MoC (space group P-6m2), Cd solute, chemical potentials bounded by the elemental phases or spontaneous vacancy formation, competing compounds not considered | PBEsol on r2SCAN geometries (remark: the same calculation in r2SCAN missed its lab check) | equilibrium Ea for Mo-vacancy-assisted diffusion from the ground-state site, Mo-rich 9.13 eV | C-rich equilibrium activation enthalpy of diffusion via V_Mo, with its most stable site as the zero of energy 8.67 eV
MoN (space group Pnma), V solute, chemical potentials bounded by the elemental phases or spontaneous vacancy formation, competing compounds not considered | PBEsol on r2SCAN geometries (remark: the same calculation in r2SCAN missed its lab check; the perfect host can distort, which makes this less sure; this route is in doubt) | equilibrium Ea for Mo-vacancy-assisted diffusion from the ground-state site, Mo-rich 3.73 eV | N-rich equilibrium activation enthalpy of diffusion via V_Mo, with its most stable site as the zero of energy 2.66 eV
Mo3Si (space group Pm-3n), dissolved Ru, rich limits set by the pure elements or spontaneous vacancies, ignoring other compounds | optB86b-vdW on r2SCAN geometries (remark: the same calculation in r2SCAN missed its lab check; this route is in doubt) | equilibrium Ea for Mo-vacancy-assisted diffusion from the ground-state site, Mo-rich 4.63 eV | Si-rich equilibrium activation enthalpy of diffusion via V_Mo, with its most stable site as the zero of energy 4.16 eV
Mo3Al (space group Pm-3n), Cr solute, chemical potentials bounded by the elemental phases or spontaneous vacancy formation, competing compounds not considered | PBEsol on r2SCAN geometries (remark: the same calculation in r2SCAN missed its lab check; this route is in doubt) | equilibrium Ea for Mo-vacancy-assisted diffusion from the ground-state site, Mo-rich 6.46 eV | Al-rich equilibrium activation enthalpy of diffusion via V_Mo, with its most stable site as the zero of energy 6.14 eV